Computed values

compound  system  theory  remark  avg. ICOHP (Cu–Cu back bonds, intact), before modification, surface Cu binding 2 added H [eV]  final-state average ICOHP of the unbroken back bonds to Cu of surface Cu atoms having 2 added H neighbors [eV]
H adsorbed on clean Cu(100), coverage 11.8 nm⁻²  1.01 nm^2 surface supercell  r²SCAN+rVV10  from a provisional projection  -0.91  -0.70